Computed values

Calculations on In3Se4 (R-3m) (compare: mixture) with RPBE against the same mixture relaxed again yield a RPBE energy relative to the mixture of competing phases of 19 meV/atom. With RPBE against the same mixture relaxed again, we obtain for AgScSn₂ (P4/mmm) (compare: mixture) a RPBE energy relative to the mixture of competing phases of 14 meV/atom. Calculations on AlPtSc₄ (F4̄3m) (compare: mixture) with RPBE against the same mixture relaxed again yield a RPBE energy relative to the mixture of competing phases of 8 meV/atom. With RPBE against the same mixture relaxed again, we obtain for Cu₂O₂Sr (I4₁/amd) (compare: mixture) a RPBE energy relative to the mixture of competing phases of -12 meV/atom. With RPBE against the same mixture relaxed again, we obtain for Co₃Fe₂Ge (P3̄m1) (compare: mixture) a RPBE energy relative to the mixture of competing phases of -2 meV/atom. Calculations on In₆O₁₂W (R3̄) (compare: mixture) with RPBE against the same mixture relaxed again yield a RPBE energy relative to the mixture of competing phases of 67 meV/atom. Calculations on hafnium titanate (HfTiO₄) (P2₁2₁2) (compare: mixture) with RPBE against the same mixture relaxed again yield a RPBE energy relative to the mixture of competing phases of 47 meV/atom. With RPBE against the same mixture relaxed again, we obtain for MnFe2Ge3 (Cmmm) (compare: mixture) a RPBE energy relative to the mixture of competing phases of -34 meV/atom.